GGA-PBEsol run on Au4 Bi1 In1 [#146] finished: lattice constant a = 5.561 Å, lattice constant c = 13.67 Å, density = 15.13 g/cm³, mean distance to the nearest neighbour = 2.866 Å, shortest distance from Au to its first shell of neighbours = 2.808 Å
GGA-PBEsol run on Al1 Ga2 N4 Y1 [#6] finished: mean electron mass = 0.21 m_e